* LaAlO3 glass, reaction La-O + H2O → La-OH + H-O of one molecule with one La-O bond, at a representative 2.67 Å La–O bond, with the attacked La coordinated by 7 O, and the leaving O by 1 Al and 3 La at 100°, 102° and 103° to that bond: r2SCAN+rVV10 (remark: this method missed its lab check on reaction energies; a learned potential made the glass; other bonds change too; the search is unsure in glasses with a metal; the molecule falls apart with no barrier; includes a lasting rearrangement of the glass) reaction energy relative to the gas-phase molecule and the pristine glass (negative = exothermic) -0.35 eV
* dissociation of SiCl2N(C(CH3)(NCH3))(CH3)* into SiClN(C(CH3)(NCH3))(CH3)* and Cl* on the Si-terminated (011) surface of MnP-type RhSi (axes b < a < c): rev-vdW-DF2 (remark: this method missed its lab check) energy barrier for the surface reaction from the adsorbed initial state 0.04 eV